| crystal | space group | functional | remark | result |
|---|---|---|---|---|
| tetragonal Nb2VZn | P4/mmm | PET-OMat-S (machine-learned potential) | - | B0 148 GPa |
| orthorhombic Sr2PdO4 | Cmmm | HSE06 | doubtful | hole eff. mass (directional harmonic avg.) 1.300 m_0 |